Calculated properties

According to r2SCAN, LaPtCu in P6$_{3}$/mmc, hexagonal has a permittivity at 633 nm (ε1) of 4.5 and a permittivity at 633 nm (ε2) of 17.

At the r2SCAN level, BaY$_{4}$S$_{6}$ in Cmcm, orthorhombic shows a permittivity at 633 nm (ε1) of 1.7 and a permittivity at 633 nm (ε2) of 2.4.

According to r2SCAN, ScTiCu4ZnGa in P4/mmm has a permittivity at 633 nm (ε1) of -0.09 and a permittivity at 633 nm (ε2) of 12.

According to r2SCAN, ordered Zr$_{0.75}$Ti$_{0.25}$Sb in R3, rhombohedral has a permittivity at 633 nm (ε1) of 6.4 and a permittivity at 633 nm (ε2) of 19.

According to r2SCAN, Sc$_{3}$TiAl$_{4}$ in P4/mmm, tetragonal has a permittivity at 633 nm (ε1) of 0.06 and a permittivity at 633 nm (ε2) of 28.

According to r2SCAN, Ca2MgAg3Al4 in P-4m2 has a permittivity at 633 nm (ε1) of -10 and a permittivity at 633 nm (ε2) of 8.9.

At the r2SCAN level, CaMg$_{2}$Ga in P4/nmm, tetragonal shows a permittivity at 633 nm (ε1) of -16 and a permittivity at 633 nm (ε2) of 23.

According to r2SCAN, La3ScSi2 in Immm has a permittivity at 633 nm (ε1) of 0.57 and a permittivity at 633 nm (ε2) of 19.